First-principles data

When S at the Σ9 (114)[1-10] symmetric tilt grain boundary in bcc Mo (one solute atom per 0.84 nm²) is calculated with PBEsol (remark: only its sign in r2SCAN was checked against measurements), the Rice-Wang change in the work of separation per solute atom (negative if embrittling) (solute at its most stable site on either fracture surface) is -1.86 eV.
When Cl at the metal/ceramic-type coincidence boundary joining Ir(111) to the Si-terminated (111) face of 3C-SiC (one impurity atom per 0.77 nm², near-coincidence match of 4:3 surface cells, in-plane rotation 30°, misfit accommodated by straining SiC 1.9% and 1.9%) is calculated with PBEsol (remark: the same calculation in r2SCAN missed its lab check; an idealized interface, with no sites tried inside the SiC; the conductor would break within itself first), the Rice-Wang change in the work of separation per solute atom (negative if embrittling) (solute on the Ir fracture surface) is -4.29 eV.
When C segregated at the Σ3 (112)[1-10] symmetric tilt grain boundary in fcc Ir (solute coverage of one atom per 0.72 nm²) is calculated with r²SCAN (remark: only its sign was checked against measurements), the Rice-Wang change in the work of separation per solute atom (negative if embrittling) (solute at its most stable site on either fracture surface) is -1.51 eV and the change in the work of separation per area (solute at its most stable site on either fracture surface) is -0.33 J/m².
When P substituting for Si at the (101) twin boundary in MnP-type NiSi (one solute atom per 1.01 nm²) is calculated with r²SCAN (remark: not checked against measurements; the fracture surfaces are metastable), the Rice-Wang change in the work of separation per solute atom (negative if embrittling) (solute at its most stable site on either fracture surface) is -0.91 eV, the change in the work of separation per area (solute at its most stable site on either fracture surface) is -0.14 J/m² and the free-surface segregation energy from a substitutional site in bulk NiSi (negative if bound) (solute at its most stable site on either fracture surface) is -1.11 eV.
When interstitial O at the coincidence interface of B20 CoSi(001) with Ti-terminated TiN(111) (one solute atom per 1.15 nm², matched at 6:15 surface cells, rotated by 0°, TiN strained by 1.5% and -2.4%) is calculated with RPBE (remark: the same calculation in r2SCAN missed its lab check; an idealized interface, with no sites tried inside the TiN; the interface was relaxed in a higher electronic state; the conductor would break within itself first), the Rice-Wang change in the work of separation per solute atom (negative if embrittling) (solute on the TiN fracture surface) is -2.71 eV.
We ran r²SCAN on Co segregated at the Σ3 (111)[1-10] symmetric tilt grain boundary in fcc Cu (solute coverage of one atom per 0.66 nm²) (remark: only its sign was checked against measurements) and found that its Rice-Wang change in the work of separation per solute atom (negative if embrittling) (solute at its most stable site on either fracture surface) is 0.00 eV and its change in the work of separation per area (solute at its most stable site on either fracture surface) is 0.00 J/m².
When Ru substituting for Al at the (112)[1-10] symmetric tilt grain boundary in θ-CuAl2 (one solute atom per 0.83 nm²) is calculated with RPBE (remark: not checked against measurements; a lower, rearranged form isn't counted; the fracture surfaces are metastable), the Rice-Wang change in the work of separation per solute atom (negative if embrittling) (solute left where the cleavage finds it) is 0.93 eV.
We ran RPBE on N at the coincidence interface of Ru(0001) with N-terminated WC-type TaN(0001) (one impurity atom per 1.01 nm², near-coincidence match of 16:13 surface cells, in-plane rotation 13.9°, misfit accommodated by straining TaN 2.2% and 2.2%) (remark: the same calculation in r2SCAN missed its lab check; an idealized interface, with no sites tried inside the TaN; the fracture surfaces are metastable) and found that its Rice-Wang change in the work of separation per solute atom (negative if embrittling) (solute on the TaN fracture surface) is -0.21 eV.
When interstitial N at the coincidence interface of tetragonal WSi2(110) with N-terminated TiN(111) (one solute atom per 0.71 nm², matched at 4:9 surface cells, rotated by 0.2°, TiN strained by 1.2% and 0.4%) is calculated with PBEsol (remark: the same calculation in r2SCAN missed its lab check; an idealized interface, with no sites tried inside the TiN; the fracture surfaces are metastable), the Rice-Wang change in the work of separation per solute atom (negative if embrittling) (solute on the WSi2 fracture surface) is -0.52 eV.
We ran PBEsol on Si at the coincidence interface of Mo(110) with N-terminated TiN(111) (one solute atom per 0.98 nm², matched at 14:13 surface cells, rotated by 0.8°, TiN strained by 0.2% and -2.7%) (remark: the same calculation in r2SCAN missed its lab check; an idealized interface, with no sites tried inside the TiN; the fracture surfaces are metastable) and found that its Rice-Wang change in the work of separation per solute atom (negative if embrittling) (solute on the TiN fracture surface) is -1.79 eV.
We ran RPBE on Bi at the Σ5 (210)[001] symmetric tilt grain boundary in fcc Al (one solute atom per 0.89 nm²) (remark: only its sign in r2SCAN was checked against measurements) and found that its Rice-Wang change in the work of separation per solute atom (negative if embrittling) (solute left where the cleavage finds it) is -1.06 eV.
When Cu substituting for Al at the Σ5 (310)[001] symmetric tilt grain boundary in RuAl with the CsCl structure (solute coverage of one atom per 0.84 nm²) is calculated with RPBE (remark: not checked against measurements), the Rice-Wang change in the work of separation per solute atom (negative if embrittling) (solute left where the cleavage finds it) is 0.21 eV.
When B substituting for Si at the Σ3 (112)[1-10] symmetric tilt boundary in fluorite CoSi2 (solute coverage of one atom per 1.04 nm²) is calculated with r²SCAN (remark: not checked against measurements; may not be fully relaxed; the fracture surfaces are metastable), the Rice-Wang change in the work of separation per solute atom (negative if embrittling) (solute at its most stable site on either fracture surface) is -0.44 eV, the change in the work of separation per area (solute at its most stable site on either fracture surface) is -0.07 J/m² and the free-surface segregation energy from a substitutional site in bulk CoSi2 (negative if bound) (solute at its most stable site on either fracture surface) is -1.38 eV.
When Zr at the (10-11)[1-210] symmetric tilt grain boundary of hcp Ru (solute coverage of one atom per 0.66 nm²) is calculated with RPBE (remark: only its sign in r2SCAN was checked against measurements), the Rice-Wang change in the work of separation per solute atom (negative if embrittling) (solute left where the cleavage finds it) is -0.47 eV.
When Al3Sc(111)/SiO2(0001) coincidence interface (α-quartz, O-terminated), Cu on Sc site (one impurity atom per 0.87 nm², near-coincidence match of 3:4 surface cells, in-plane rotation 30°, misfit accommodated by straining SiO2 1.7% and 1.7%) is calculated with RPBE (remark: the same calculation in r2SCAN missed its lab check; an idealized interface, with no sites tried inside the SiO2; the partner has distorted; a lower structure may exist; the conductor would break within itself first; the fracture surfaces are metastable; the bare oxygen-rich face may have a lower form), the Rice-Wang change in the work of separation per solute atom (negative if embrittling) (solute on the Al3Sc fracture surface) is -0.83 eV.
We ran RPBE on S at the coincidence interface of Ir(111) with TiN(001) (one solute atom per 1.02 nm², matched at 16:11 surface cells, rotated by 4.3°, TiN strained by 3.6% and 0.3%) (remark: the same calculation in r2SCAN missed its lab check; an idealized interface, with no sites tried inside the TiN) and found that its Rice-Wang change in the work of separation per solute atom (negative if embrittling) (solute on the Ir fracture surface) is -3.35 eV.